Relaxed structures from a DFT study of interstitial O near the interface of SiO2 on Si0.5Ge0.5(001) strained to Si

They can include metastable forms and reference structures, such as a clean host or a free molecule. Learned potentials proposed many of the starting structures, and made any amorphous part.

A periodic cell (Ge88H12O139Si178), relaxed in HSE06:
417
Lattice="10.8886 10.8886 0 -10.8886 10.8886 0 0.5626 0.159 30.5215" pbc="T T T"
O 2.778 8.306 0.023
O -8.03 8.161 0.148
O -2.475 2.726 0.259
Si 1.514 7.306 0.315
O -2.508 13.549 0.258
Si -6.957 9.319 0.633
Si 3.909 9.368 0.594
Si 4.396 15.047 0.632
Si 1.692 17.971 0.595
Si -1.762 9.121 0.748
Si -9.556 12.116 0.701
Si 1.315 12.131 0.711
Si 7.321 12.478 0.746
Si -6.368 14.941 0.681
Si -1.751 20.003 0.75
Si -1.429 3.871 0.834
O 2.059 5.879 0.833
Si -3.383 7.346 0.779
Si -3.576 12.398 0.761
Si -1.449 14.669 0.847
Si -3.392 18.237 0.777
Ge -5.271 8.222 1.943
Ge 5.585 8.224 1.913
Ge 0.12 8.275 1.948
Si 2.806 16.293 1.881
Si 2.969 5.194 2.016
Si -2.581 5.514 2.045
Si -8.08 10.866 2.018
Si 2.815 10.899 2.013
Ge 5.732 13.698 2.04
Si -2.579 16.382 2.013
Ge 0.13 19.118 1.967
Ge 0.132 2.668 2.131
Si -2.597 10.811 2.125
Si 8.284 10.842 2.105
Ge -5.092 13.605 2.099
Ge 0.106 13.524 2.179
Ge -6.682 6.77 3.318
Ge 4.221 6.768 3.335
Ge -1.134 6.794 3.427
Si -9.4 9.543 3.434
Si 1.502 9.554 3.417
Si 6.865 9.559 3.446
Ge -6.66 12.247 3.382
Ge 4.23 12.295 3.36
Si 1.538 14.971 3.393
Ge -1.176 17.68 3.437
Si 1.571 3.995 3.47
Si -3.876 4.164 3.487
Si -3.997 9.536 3.481
Ge 9.638 12.188 3.527
Si -3.85 15.036 3.493
Ge -1.261 12.155 3.566
Si -8.015 8.174 4.756
Si -2.559 8.185 4.795
Si 2.874 8.176 4.752
Si 2.89 13.661 4.796
Ge -5.315 16.317 4.846
Ge 5.557 16.331 4.842
Si -2.599 19.088 4.779
Si -2.563 2.769 4.853
Ge 0.203 5.382 4.851
Ge 0.159 10.804 4.923
Ge -5.338 10.873 4.881
Ge 5.54 10.9 4.858
Si -7.98 13.589 4.859
Si -2.556 13.648 4.878
Ge 0.179 16.282 4.851
Ge 0.142 21.71 4.909
Ge -3.897 6.817 6.226
Ge 1.582 6.803 6.225
Si -6.726 9.501 6.225
Si 4.16 9.519 6.209
Ge 1.559 12.264 6.226
Ge 6.972 12.276 6.243
Si -6.682 14.969 6.248
Si 4.193 14.982 6.239
Ge -3.902 17.709 6.231
Ge 1.572 17.694 6.222
Si -1.286 20.385 6.25
Si -1.214 4.069 6.251
Si -1.267 9.488 6.271
Ge -9.338 12.223 6.265
Ge -3.918 12.269 6.257
Si -1.211 14.957 6.263
Si -2.572 5.4 7.625
Ge -5.304 8.204 7.634
Ge 0.151 8.162 7.636
Ge 5.574 8.214 7.626
Si 2.853 10.851 7.632
Si 8.296 10.864 7.647
Ge 5.587 13.66 7.645
Si -2.571 16.295 7.627
Ge 0.139 19.061 7.623
Ge 0.159 2.737 7.665
Si 2.885 5.416 7.657
Si -8.034 10.823 7.657
Si -2.584 10.86 7.654
Ge 0.167 13.627 7.667
Ge -5.296 13.654 7.662
Si 2.877 16.31 7.658
Ge -1.234 6.767 9.036
Si 1.518 9.519 9.036
Si 6.951 9.543 9.046
Ge -6.702 12.245 9.023
Ge 4.189 12.251 9.016
Si 6.991 14.974 9.05
Ge -1.234 17.663 9.034
Si 1.509 20.392 9.049
Si 1.553 4.072 9.052
Ge 4.212 6.815 9.067
Si -3.932 9.541 9.051
Ge -1.247 12.241 9.072
Ge 9.635 12.24 9.071
Si -3.892 14.977 9.054
Si 1.554 14.963 9.055
Ge 4.212 17.699 9.07
Si -2.589 8.166 10.4
Si 8.297 8.169 10.398
Ge -5.324 10.891 10.449
Ge 5.563 10.893 10.446
Ge 0.157 5.382 10.453
Si 2.85 8.209 10.457
Ge 0.149 10.837 10.467
Si -8.002 13.629 10.451
Si -2.583 13.644 10.479
Si 2.89 13.631 10.451
Si 8.3 13.641 10.478
Ge -5.27 16.306 10.465
Ge 0.156 16.275 10.451
Ge 5.618 16.301 10.467
Si 2.848 19.087 10.465
Ge 0.144 21.725 10.469
Si -1.286 9.483 11.808
Si 9.599 9.483 11.81
Si -6.723 9.577 11.847
Si 4.167 9.579 11.847
Si -1.226 4.07 11.874
Si 4.227 4.075 11.854
Ge -3.877 6.807 11.872
Ge 1.545 6.775 11.856
Ge -9.324 12.234 11.852
Ge 1.568 12.235 11.851
Ge -3.969 12.289 11.884
Ge 6.917 12.287 11.886
Si -1.224 14.962 11.875
Si 4.228 14.96 11.859
Ge -3.877 17.697 11.871
Ge 1.544 17.657 11.864
Ge 0.176 2.721 13.249
Ge 0.068 8.12 13.211
Ge -5.314 8.241 13.188
Ge 5.576 8.242 13.188
Si -2.655 10.8 13.174
Si 8.231 10.799 13.178
Ge 0.178 13.611 13.247
Ge 0.065 19.007 13.213
Si -2.541 5.411 13.288
Si 2.923 5.405 13.256
Si -8.019 10.885 13.324
Si 2.871 10.886 13.325
Si -2.54 16.302 13.288
Si 2.921 16.288 13.262
Ge -5.334 13.686 13.372
Ge 5.553 13.682 13.376
Ge -1.274 12.137 14.502
Ge 9.613 12.136 14.504
Si 1.593 4.062 14.635
Ge 4.265 6.853 14.625
Si 1.463 9.447 14.553
Si 1.593 14.944 14.64
Ge 4.262 17.741 14.624
Si 1.462 20.335 14.553
Si -3.977 9.535 14.651
Si 6.911 9.531 14.656
Si -3.868 15.035 14.734
Si 7.02 15.033 14.734
Ge -1.249 6.781 14.76
Ge -6.722 12.286 14.823
Ge 4.166 12.283 14.829
Ge -1.25 17.668 14.765
Si 0.052 10.722 15.863
Si 0.052 21.609 15.865
Si 2.801 8.17 15.969
Si -2.513 13.545 15.953
Si 8.373 13.544 15.955
Si 2.8 19.059 15.97
Ge 0.25 5.377 16.068
Ge -5.071 5.713 16.112
Ge 5.823 5.716 16.116
Si -2.643 8.235 16.074
Si 8.245 8.231 16.082
Ge 0.249 16.261 16.071
Si 3.011 2.995 16.215
Ge -5.264 10.882 16.162
Ge 5.623 10.876 16.168
Si 3.006 13.876 16.223
O 1.08 0.875 16.594
O 1.078 11.764 16.595
Si -0.807 3.608 17.224
Si -0.809 14.494 17.232
Si 4.232 4.603 17.347
Si 4.228 15.488 17.347
Si 1.83 6.574 17.38
Si -6.905 9.609 17.351
Si 3.983 9.602 17.357
Si -1.459 9.748 17.351
Si 9.43 9.747 17.354
Si -3.571 12.055 17.405
Si 7.317 12.051 17.407
Si 1.827 17.46 17.381
Si 0.803 2.007 17.718
O 2.293 2.659 17.704
Si 0.799 12.889 17.728
O 2.289 13.543 17.713
Ge -3.955 7.182 17.773
Ge 6.937 7.179 17.789
O 3.071 5.636 17.895
O -2.471 10.934 17.894
O 8.419 10.933 17.896
O 3.069 16.523 17.896
H -7.814 10.57 18.029
H 3.072 10.565 18.034
H -1.237 4.014 18.573
O -5.869 14.859 18.622
H -1.251 14.907 18.574
O 5.016 14.854 18.621
O 1.103 7.199 18.694
O -0.896 8.946 18.666
O -4.076 12.905 18.702
O 6.807 12.898 18.703
O 1.097 18.081 18.694
O -0.898 19.833 18.67
Si -5.56 8.559 18.891
Si 5.326 8.552 18.901
O 0.334 1.244 19.06
O 0.331 12.111 19.064
O -3.342 4.471 19.4
Si -0.253 7.663 19.425
Si -4.568 14.288 19.379
Si 6.323 14.288 19.37
O -3.346 15.362 19.433
Si -0.253 18.552 19.431
O -1.292 6.409 19.453
O -1.295 17.3 19.478
Si -2.872 6.019 19.636
O -4.956 9.844 19.736
O 5.925 9.845 19.737
Si -2.874 16.91 19.668
O -6.161 7.54 20.032
O 4.737 7.537 20.052
Si 0.042 1.25 20.643
Si 0.044 12.125 20.649
O 0.157 8.139 20.913
O -5.049 13.979 20.872
O 5.856 13.994 20.871
O 0.169 19.037 20.912
O -1.545 12.072 21.011
O 9.341 12.071 20.997
O 0.669 2.609 21.212
O -3.14 6.318 21.219
Si -5.247 10.401 21.233
Si 5.642 10.407 21.234
O -10.177 10.785 21.242
O 0.686 13.485 21.2
O 0.702 10.769 21.26
O -6.243 11.666 21.298
O 4.66 11.682 21.298
O -3.135 17.208 21.255
O -7.63 13.848 21.532
O 3.274 13.864 21.527
Si -6.33 7.667 21.641
Si 4.562 7.676 21.66
Si -6.172 13.221 21.741
Si 4.732 13.237 21.74
O -3.848 10.897 21.841
O 7.051 10.88 21.837
O 1.607 4.963 21.942
Si 0.035 9.427 21.88
O 1.597 15.849 21.934
Si 0.056 20.331 21.871
O 3.046 7.268 22.029
O 3.041 18.153 22.009
Si 1.791 3.345 22.098
O -5.947 9.189 22.059
O 4.931 9.206 22.064
O -1.546 9.702 22.112
O 9.366 9.712 22.121
Si -2.292 11.136 22.114
Si 8.603 11.137 22.107
Si 1.799 14.231 22.088
O -5.366 6.659 22.441
O 5.534 6.688 22.475
Si -3.866 6.117 22.657
Si -3.866 17.004 22.691
Si 2.336 16.963 22.843
Si 2.342 6.074 22.858
O -3.882 4.568 23.143
O -3.912 15.448 23.152
O 0.744 9.137 23.29
O -5.667 13.408 23.267
O 5.241 13.424 23.266
O 0.793 20.05 23.269
O 8.744 11.841 23.544
O 1.543 2.82 23.602
O -2.139 11.823 23.558
O 1.552 13.7 23.588
O 3.48 16.144 23.638
O 3.485 5.256 23.656
O -3.179 7.005 23.822
O 1.347 17.589 23.946
O -3.177 17.851 23.886
O 1.346 6.69 23.96
Si -4.682 14.381 24.106
Si 6.229 14.397 24.101
H 1.979 3.241 24.346
H 1.996 14.116 24.331
Si 0.666 18.962 24.449
Si 0.647 8.048 24.474
O -0.866 18.644 24.747
O -0.873 7.694 24.801
O -3.664 13.448 24.935
O 7.237 13.459 24.941
Si -2.785 12.094 25.003
Si 8.115 12.101 24.996
Si 3.938 5.119 25.188
Si -2.34 7.209 25.187
O -5.553 15.214 25.186
O 5.354 15.246 25.166
Si 3.936 16.005 25.169
Si -2.295 18.12 25.214
O -3.694 10.811 25.437
O 7.206 10.818 25.435
O 1.343 8.628 25.79
O 2.768 15.09 25.83
O 4.061 17.458 25.844
O 1.35 19.531 25.776
O 2.75 4.242 25.866
O 4.105 6.571 25.856
O -2.287 5.775 25.956
O -1.558 12.338 26.023
O 9.363 12.328 25.998
O -2.144 16.725 26.035
O -2.956 8.361 26.154
O 7.977 8.387 26.177
O -5.463 8.847 26.21
O 5.468 8.835 26.259
H 2.826 10.601 26.34
Si -4.014 9.56 26.421
Si 6.907 9.575 26.438
H -8.074 10.624 26.351
O 0.762 2.741 26.722
O 0.772 13.577 26.665
Si -6.351 7.681 26.919
Si 2.144 9.444 26.929
Si -8.754 9.458 26.925
Si 4.567 7.667 26.951
Si -0.732 2.244 27.145
Si -0.721 13.133 27.144
Si 2.047 14.451 27.125
Si 2.034 3.627 27.176
Si -1.981 5.168 27.425
O -1.582 3.594 27.461
O -7.65 8.419 27.54
O 3.256 8.41 27.541
O -1.512 14.513 27.487
Si -1.9 16.091 27.503
O -3.98 10.175 27.927
O 6.947 10.215 27.932
O 3.129 13.507 27.861
O -7.767 13.576 27.912
O 5.254 15.092 27.922
O -0.751 6.042 28.027
O -5.488 6.878 28.038
O -5.573 15.055 27.957
O 1.087 20.86 28.049
O 1.616 4.851 28.133
O 5.403 6.845 28.084
O 1.105 9.978 28.052
O 1.632 15.66 28.098
O -5.512 12.343 28.246
O 5.421 12.396 28.248
O -0.684 16.928 28.204
O -3.31 5.361 28.317
O -3.269 16.267 28.337
O -0.529 12.085 28.371
O 10.342 12.079 28.368
Si 4.579 13.743 28.527
Si -6.294 13.725 28.552
Si -4.848 16.346 28.637
Si 6.003 16.371 28.599
Si 0.512 5.682 28.971
Si -4.728 11.131 28.998
Si 6.204 11.183 28.994
Si 0.141 10.779 29.072
Si 11.019 10.775 29.071
Si 0.597 16.424 29.066
O 1.195 7.047 29.518
O -0.968 9.767 29.696
O 9.921 9.751 29.694
O -5.783 10.228 29.833
O 5.146 10.294 29.837
O 1.428 17.605 29.791
H -3.098 7.227 29.875
O 7.297 11.879 29.948
H -3.099 18.14 29.868
O -3.644 11.819 29.971
O -0.048 4.716 30.13
O -6.385 13.98 30.147
O 4.436 14.043 30.113
O 0.024 15.373 30.137
H 2.519 2.252 30.229
H 2.47 13.187 30.246
O -5.081 16.238 30.245
O 5.75 16.297 30.203
O -9.934 11.237 30.377
O 0.966 11.233 30.381

A periodic cell (Ge88H12O139Si178, charge -1, net moment 1 μB), relaxed in HSE06:
417
Lattice="10.8886 10.8886 0 -10.8886 10.8886 0 0.5626 0.159 30.5215" pbc="T T T"
O 2.945 8.136 0.039
O -8.05 8.153 0.144
O -2.51 2.695 0.27
O -2.493 13.508 0.286
Si -6.972 9.312 0.623
Si 3.976 9.283 0.591
Si 4.388 15.056 0.636
Si 1.663 17.97 0.595
Si -1.718 9.038 0.714
Si -9.553 12.118 0.715
Si 1.323 12.065 0.714
Si 7.282 12.446 0.732
Si -6.373 14.971 0.695
Si -1.75 19.988 0.747
Si -3.386 7.31 0.768
Si -3.576 12.37 0.779
Si -1.425 14.63 0.843
Si -3.368 18.201 0.757
Si -1.437 3.801 0.861
Si 2.875 5.377 1.831
Ge -5.269 8.215 1.928
Ge 5.646 8.201 1.935
Si 2.8 16.3 1.88
Si -2.59 5.48 2.039
Ge 0.126 8.143 1.974
Si 2.812 10.798 1.991
Si -8.082 10.857 2.025
Ge 5.696 13.663 2.034
Si -2.563 16.351 1.997
Ge 0.125 19.118 1.984
Si -2.553 10.757 2.111
Si 8.275 10.826 2.096
Ge -5.123 13.585 2.107
Ge 0.119 2.63 2.168
Ge 0.138 13.493 2.175
Si 1.556 4.097 3.348
Ge 4.221 6.746 3.293
Ge -6.684 6.771 3.314
Ge 4.201 12.238 3.34
Si -9.401 9.537 3.442
Si 1.504 9.474 3.408
Ge -6.671 12.242 3.392
Si 1.549 14.954 3.39
Ge -1.176 17.656 3.433
Si -3.896 4.13 3.472
Ge -1.206 6.786 3.468
Si -3.996 9.528 3.47
Si 6.89 9.543 3.464
Ge 9.619 12.157 3.545
Si -3.845 15.007 3.478
Ge -1.242 12.124 3.555
Si 2.894 8.139 4.749
Ge 0.182 5.375 4.834
Si -8.014 8.168 4.761
Si -2.611 8.175 4.827
Si 2.887 13.625 4.788
Si -8.006 13.66 4.78
Ge -5.314 16.305 4.815
Ge 0.185 16.265 4.846
Ge 5.546 16.311 4.831
Si -2.581 19.07 4.79
Si -2.578 2.752 4.855
Ge 0.165 10.759 4.91
Ge -5.343 10.865 4.875
Ge 5.536 10.88 4.853
Si -2.543 13.626 4.862
Ge 0.14 21.697 4.921
Si -1.221 4.057 6.243
Ge -3.934 6.797 6.245
Ge 1.576 6.783 6.213
Si -6.726 9.497 6.226
Si 4.161 9.497 6.207
Ge 1.552 12.233 6.219
Ge -9.34 12.267 6.217
Ge -3.914 12.257 6.246
Ge 6.961 12.259 6.244
Si -6.686 14.969 6.223
Si 4.188 14.957 6.23
Ge -3.907 17.692 6.217
Ge 1.574 17.68 6.22
Si -1.275 9.47 6.27
Si -1.207 14.938 6.256
Si -1.277 20.369 6.264
Si -2.578 5.39 7.621
Si 2.882 5.405 7.647
Ge 0.151 8.147 7.63
Ge -5.326 8.194 7.65
Ge 5.579 8.198 7.624
Si -8.042 10.849 7.623
Si 2.855 10.834 7.629
Si 8.293 10.851 7.647
Ge -5.3 13.649 7.64
Ge 5.584 13.649 7.647
Si -2.572 16.282 7.615
Ge 0.147 19.046 7.63
Ge 0.152 2.732 7.66
Si -2.587 10.85 7.652
Ge 0.167 13.607 7.662
Si 2.876 16.291 7.652
Si 1.55 4.064 9.046
Ge -1.238 6.758 9.032
Si -3.936 9.53 9.05
Si 1.515 9.507 9.033
Si 6.951 9.53 9.047
Ge -6.702 12.244 9.011
Ge 4.185 12.24 9.015
Si -3.897 14.968 9.042
Si 6.989 14.964 9.049
Ge -1.236 17.649 9.03
Si 1.514 20.403 9.03
Ge 4.207 6.805 9.061
Ge -1.252 12.231 9.072
Ge 9.632 12.232 9.067
Si 1.552 14.948 9.052
Ge 4.197 17.684 9.077
Ge 0.156 5.376 10.449
Si -2.589 8.158 10.399
Si 8.299 8.159 10.397
Ge -5.328 10.887 10.442
Ge 5.562 10.885 10.445
Si -8.002 13.624 10.445
Ge 0.155 16.264 10.448
Si 2.85 8.201 10.455
Ge 0.148 10.828 10.466
Si -2.587 13.638 10.474
Si 2.89 13.621 10.452
Si 8.299 13.635 10.478
Ge -5.271 16.298 10.459
Ge 5.616 16.293 10.468
Si 2.842 19.091 10.459
Ge 0.144 21.72 10.463
Si -1.287 9.476 11.809
Si 9.601 9.478 11.808
Si -6.723 9.572 11.844
Si 4.165 9.573 11.846
Ge -9.323 12.229 11.847
Si -1.227 4.066 11.873
Si 4.226 4.069 11.851
Ge -3.879 6.801 11.872
Ge 1.543 6.769 11.854
Ge 1.566 12.229 11.852
Ge -3.972 12.284 11.88
Ge 6.916 12.281 11.886
Si -1.227 14.956 11.873
Si 4.227 14.954 11.86
Ge -3.879 17.69 11.869
Ge 1.539 17.658 11.859
Ge 0.179 2.718 13.245
Ge 0.069 8.115 13.213
Ge -5.314 8.239 13.189
Ge 5.576 8.239 13.187
Si -2.657 10.796 13.173
Si 8.233 10.795 13.177
Ge 0.178 13.608 13.248
Ge 0.066 19.005 13.216
Si -2.541 5.408 13.288
Si 2.923 5.402 13.255
Si -8.018 10.881 13.322
Si 2.871 10.881 13.326
Si -2.541 16.299 13.288
Si 2.921 16.29 13.258
Ge -5.334 13.682 13.37
Ge 5.554 13.678 13.379
Ge -1.276 12.134 14.5
Ge 9.616 12.134 14.501
Si 1.594 4.059 14.633
Ge 4.265 6.851 14.625
Si 1.464 9.444 14.556
Si 1.593 14.948 14.641
Ge 4.263 17.739 14.627
Si 1.465 20.333 14.556
Si -3.977 9.532 14.655
Si 6.91 9.531 14.655
Si -3.871 15.034 14.733
Si 7.02 15.033 14.737
Ge -1.249 6.776 14.763
Ge -6.72 12.282 14.824
Ge 4.165 12.281 14.833
Ge -1.253 17.669 14.765
Si 0.053 10.721 15.862
Si 0.055 21.611 15.865
Si 2.803 8.168 15.974
Si -2.514 13.545 15.95
Si 8.378 13.543 15.953
Si 2.804 19.059 15.977
Ge 0.252 5.371 16.07
Ge -5.068 5.716 16.12
Ge 5.826 5.721 16.117
Si -2.64 8.232 16.078
Si 8.244 8.233 16.083
Ge 0.251 16.269 16.072
Si 3.015 2.995 16.212
Ge -5.263 10.88 16.169
Ge 5.623 10.875 16.171
Si 3.007 13.88 16.225
O 1.082 0.873 16.599
O 1.077 11.769 16.591
Si -0.804 3.603 17.23
Si -0.811 14.501 17.224
Si 4.236 4.603 17.345
Si 1.83 6.57 17.384
Si -6.9 9.605 17.364
Si 3.984 9.6 17.364
Si -1.457 9.749 17.352
Si 9.431 9.75 17.352
Si -3.567 12.057 17.409
Si 7.32 12.055 17.406
Si 4.231 15.49 17.354
Si 1.829 17.465 17.39
Si 0.811 2.005 17.726
O 2.299 2.661 17.701
Si 0.793 12.895 17.721
O 2.285 13.546 17.714
Ge -3.949 7.186 17.788
Ge 6.938 7.185 17.794
O 3.073 5.632 17.898
O -2.469 10.934 17.895
O 8.422 10.938 17.896
O 3.069 16.524 17.904
H -7.813 10.569 18.035
H 3.07 10.565 18.032
H -1.244 4.016 18.574
O -5.86 14.857 18.616
H -1.25 14.909 18.569
O 5.022 14.862 18.629
O 1.101 7.194 18.696
O -0.893 8.946 18.666
O -4.064 12.911 18.706
O 6.816 12.91 18.7
O 1.105 18.091 18.705
O -0.892 19.84 18.666
Si -5.547 8.568 18.91
Si 5.33 8.559 18.913
O 0.362 1.242 19.075
O 0.308 12.123 19.053
O -3.338 4.481 19.422
Si -0.248 7.67 19.435
Si -4.556 14.298 19.377
Si 6.33 14.295 19.378
O -3.336 15.374 19.424
Si -0.249 18.564 19.438
O -1.29 6.418 19.482
O -1.287 17.31 19.476
Si -2.87 6.029 19.664
O -4.949 9.864 19.743
O 5.929 9.856 19.741
Si -2.866 16.92 19.672
O -6.124 7.55 20.065
O 4.749 7.544 20.066
Si 0.044 12.15 20.643
Si 0.055 1.264 20.656
O 0.175 8.163 20.912
O -5.033 14.002 20.872
O 5.861 13.988 20.875
O 0.161 19.059 20.918
O -1.537 12.1 21.033
O 9.348 12.092 20.985
O 0.677 2.631 21.216
O -3.143 6.33 21.247
Si -5.236 10.432 21.239
Si 5.646 10.421 21.238
O 0.714 10.797 21.243
O 0.697 13.516 21.167
O -10.18 10.8 21.276
O -6.229 11.699 21.294
O 4.647 11.685 21.296
O -3.125 17.22 21.255
O 3.267 2.993 21.497
O 3.278 13.88 21.517
Si -6.311 7.7 21.672
Si 4.58 7.683 21.678
Si 4.728 13.239 21.741
Si -6.167 13.255 21.737
O -3.833 10.914 21.847
O 7.048 10.926 21.83
Si 0.058 9.455 21.875
O 1.614 15.875 21.912
Si 0.038 20.345 21.891
O 1.616 4.985 21.961
O 3.062 7.281 22.044
O 3.058 18.177 22.021
Si 1.808 3.367 22.096
O -5.95 9.232 22.068
O 4.953 9.215 22.073
O -1.524 9.723 22.111
O 9.347 9.738 22.119
Si -2.278 11.153 22.134
Si 8.602 11.173 22.104
Si 1.803 14.257 22.07
O -5.337 6.728 22.503
O 5.555 6.696 22.487
Si -3.851 6.139 22.697
Si -3.843 17.008 22.702
Si 2.343 16.981 22.84
Si 2.349 6.096 22.883
O -3.89 15.445 23.132
O -3.916 4.585 23.154
O 0.788 9.181 23.276
O 5.231 13.423 23.267
O -5.686 13.451 23.266
O 0.746 20.046 23.297
O 8.757 11.896 23.529
O 1.586 2.818 23.591
O -2.129 11.821 23.585
O 1.539 13.723 23.565
O 3.484 16.157 23.633
O 3.485 5.286 23.69
O -3.121 6.976 23.872
O 1.343 17.593 23.936
O -3.141 17.84 23.894
O 1.336 6.727 23.96
Si -4.679 14.408 24.105
Si 6.205 14.406 24.11
H 2.039 3.222 24.337
H 1.96 14.139 24.322
Si 0.683 8.108 24.476
Si 0.654 18.949 24.477
O -0.848 7.81 24.811
O -0.857 18.603 24.826
O -3.683 13.444 24.921
O 7.235 13.491 24.941
Si -2.801 12.1 25.021
Si 8.113 12.134 24.984
Si 3.952 5.132 25.224
Si -2.279 7.247 25.229
O 5.317 15.231 25.179
O -5.517 15.27 25.176
Si 3.907 16.003 25.174
Si -2.313 18.106 25.266
O -3.71 10.809 25.437
O 7.198 10.852 25.379
O 1.406 8.685 25.775
O 2.713 15.102 25.81
O 1.386 19.524 25.776
O 2.799 4.171 25.851
O 4.062 6.581 25.904
O 4.047 17.449 25.86
O -2.125 5.843 26.032
O 9.338 12.354 26.008
O 7.952 8.432 26.143
O 5.418 8.913 26.107
O -1.601 12.359 26.063
O -2.205 16.734 26.112
O -2.946 8.377 26.183
O -5.457 8.827 26.206
Si -4.021 9.565 26.432
Si 6.864 9.606 26.37
H -8.047 10.613 26.371
H 2.836 10.683 26.362
O 0.818 2.606 26.637
O 0.693 13.628 26.698
Si -6.341 7.666 26.93
Si 4.614 7.731 26.915
Si -8.733 9.448 26.938
Si 2.184 9.5 26.935
Si -0.689 2.235 27.129
Si 2.057 3.526 27.133
Si 1.971 14.512 27.123
Si -0.796 13.172 27.2
O -1.447 3.638 27.471
Si -1.889 5.202 27.502
O 3.309 8.485 27.543
O -7.633 8.409 27.561
O -1.613 14.523 27.566
Si -2.09 16.104 27.617
O 5.66 7.044 27.927
O -4.005 10.181 27.933
O 6.879 10.252 27.865
O -7.764 13.52 27.938
O 3.061 13.59 27.879
O 5.258 15.081 27.927
O 1.499 4.725 28.026
O -5.459 6.859 28.033
O -5.625 15.097 27.96
O 1.546 15.764 28.034
O 1.095 20.846 28.049
O 1.117 10.002 28.051
O -0.729 6.078 28.242
O -3.286 5.324 28.303
O -5.487 12.379 28.266
O 5.325 12.392 28.271
O -0.836 16.921 28.329
O -0.56 12.081 28.391
O 10.354 12.073 28.362
O -3.457 16.284 28.383
Si 4.523 13.766 28.536
Si -6.286 13.766 28.568
Si 6.029 16.35 28.597
Si 5.752 5.591 28.763
Si 0.584 5.551 29.047
Si -4.743 11.147 29.006
Si 6.162 11.184 28.97
Si 0.125 10.768 29.07
Si 11.034 10.774 29.07
Si 0.512 16.437 29.076
O 4.004 5.947 29.292
O 1.499 6.704 29.722
O -0.961 9.71 29.667
O 9.936 9.756 29.7
O -5.812 10.237 29.827
O 5.16 10.271 29.847
O 1.357 17.609 29.818
H -3.09 18.13 29.849
H -3.122 7.2 29.867
O 7.273 11.883 29.909
O -3.641 11.777 29.999
O 4.379 14.08 30.117
O 0.071 15.307 30.137
O 0.023 4.538 30.163
H 2.504 13.078 30.23
O -6.373 13.983 30.173
O 5.777 16.279 30.204
H 2.527 2.29 30.279
Si 3.053 6.732 30.301
O -9.908 11.242 30.365
O 0.906 11.212 30.41
O -4.822 16.135 30.387
